Calculated properties

At the r2SCAN+U level, monoclinic Na2VSiO4(CO3) [P21/m] shows a principal EFG component Vzz at the Na site of 1.42 ×10²¹ V/m², an EFG asymmetry parameter η at the Na site of 0.74, a modulus of the sodium nuclear quadrupole coupling e²Qq/h of 3.56 MHz, a frequency of the uppermost Na NQR line of 1.94 MHz, a principal EFG component Vzz at the V site of 7.47 ×10²¹ V/m² and an EFG asymmetry parameter η at the V site of 0.59.
According to DFT-r2SCAN, rhombohedral Sc4MgPd2Zn [R-3m] has an ωp of 3.54 eV, a root-mean-square Fermi velocity of 3.78 ×10⁵ m/s, a product of resistivity and mean free path of 15.6 ×10⁻¹⁶ Ω m², a lowest plasma frequency ωp of 3.43 eV, a maximum plasma frequency of 3.60 eV and a best-axis ρλ of 15.2 ×10⁻¹⁶ Ω m².
According to DFT-r2SCAN, BaSr2 [R-3m] has an enthalpy of formation of -0.01 eV/atom.
At the DFT-r2SCAN level, orthorhombic Mg2Ir2B [Immm] shows a real permittivity ε′ at 633 nm of 0.64 and an imaginary part of the dielectric function at 633 nm of 8.4.
According to DFT-r2SCAN, monoclinic Ag5In2Ga4 [C2/m] has a principal EFG component Vzz at the In site of 4.11 ×10²¹ V/m², an EFG asymmetry parameter η at the In site of 0.68, a modulus of the indium nuclear quadrupole coupling e²Qq/h of 76.7 MHz and a frequency of the uppermost In NQR line of 12.3 MHz.
At the DFT-r2SCAN level, VAlB [Cmcm] shows a mean V Bader volume of 10.2 Å3, a mean Al Bader volume of 12.1 Å3 and a mean B Bader volume of 10.3 Å3.
According to DFT-r2SCAN, ZrAg5 [P4/mmm] (remark: metallic, and in good metals electrons carry most of the heat) has an electron thermal conductivity ke at room temperature (WF law) of 38 W/(m·K), a ratio of bulk to shear moduli (K/G) of 3.52, a longitudinal wave velocity of 3.82 km s⁻¹, a vt of 1.73 km s⁻¹, a mean acoustic wave velocity of 1.95 km s⁻¹, a θD of 221 K and a minimum lattice contribution to the thermal conductivity of 0.59 W/(m·K).
According to r2SCAN+rVV10, monoclinic Rb2PuSnSe4 [P2/m] has an a-axis hole effective mass of 0.97 m_e, a hole effective mass along the b axis of 1.9 m_e and a hole effective mass perpendicular to the ab plane of 30 m_e.